First-principles data

Task: estimate the DFT-r2SCAN result for MnPdGa$_4$ (#139).
Answer: net magnetic moment 0.0 μB/atom

Q: What does DFT-r2SCAN give for Au$_2$Hf$_2$O$_5$ (#5)?
A: The net magnetic moment is 0.0 μB/atom.

Task: estimate the r2SCAN+rVV10 result for ZrAs2Se5 (P21/m).
Answer: net magnetic moment 0.0 μB/atom

Q: What does DFT-r2SCAN give for TaFeAl$_2$ (#2)?
A: The net magnetic moment is 0.0 μB/atom.

Q: What does r2SCAN+U give for CaFe$_{10}$O$_{16}$ (#20)?
A: The net magnetic moment is 0.4 μB/atom.

Q: What does DFT-r2SCAN give for SrMnO$_2$ (#33)?
A: The net magnetic moment is 0.0 μB/atom.

Q: What does DFT-r2SCAN give for CuSc$_2$O$_4$ (#123)?
A: The net magnetic moment is 0.0 μB/atom.

Task: estimate the DFT-r2SCAN result for rock-salt calcium selenide (#225).
Answer: net magnetic moment 0.0 μB/atom

Q: What does r2SCAN+U give for LiV$_5$O$_7$F (#160) (remark: the magnetic order is undecided)?
A: The net magnetic moment is 0.0 μB/atom.

Q: What does DFT-r2SCAN give for HfGe$_3$ (#164)?
A: The net magnetic moment is 0.0 μB/atom.

Q: What does r2SCAN+U give for Mo$_2$OF$_4$ (#9)?
A: The net magnetic moment is 0.0 μB/atom.

Q: What does DFT-r2SCAN give for GaTi$_2$SiN$_5$ (#20)?
A: The net magnetic moment is 0.0 μB/atom.

Task: estimate the r2SCAN+rVV10 result for MgZnNiPtS$_4$ (#1).
Answer: net magnetic moment 0.0 μB/atom

Q: What does r2SCAN+rVV10 give for Sr$_3$As$_4$O$_{12}$Cl$_2$ (#147)?
A: The net magnetic moment is 0.0 μB/atom.

Task: estimate the DFT-r2SCAN result for Ti6IrCu (P4mm) (remark: the magnetic order is undecided).
Answer: net magnetic moment 0.0 μB/atom

Q: What does optB86b-vdW give for AsSeS (C2/m)?
A: The net magnetic moment is 0.0 μB/atom.

Task: estimate the r2SCANh result for MgZnBe$_4$N$_4$ (#10).
Answer: net magnetic moment 0.0 μB/atom

Task: estimate the r2SCAN+rVV10 result for CoTiMoS$_6$ (#160).
Answer: net magnetic moment 0.0 μB/atom

Q: What does r2SCAN+rVV10 give for SbSiSe$_4$ (#15)?
A: The net magnetic moment is 0.0 μB/atom.

Q: What does r2SCAN+rVV10 give for K$_2$Hg$_3$Sn$_2$ (#166)?
A: The net magnetic moment is 0.0 μB/atom.

Q: What does DFT-r2SCAN give for CaZn$_2$CoTe$_4$ (#156) (remark: the magnetic order is undecided)?
A: The net magnetic moment is 0.2 μB/atom.

Q: What does DFT-r2SCAN give for TiInC (P4/mmm)?
A: The net magnetic moment is 0.0 μB/atom.

Q: What does DFT-r2SCAN give for Co$_4$Sn$_5$ (#12)?
A: The net magnetic moment is 0.0 μB/atom.

Q: What does DFT-r2SCAN give for La$_2$YGaO$_6$ (#36)?
A: The net magnetic moment is 0.0 μB/atom.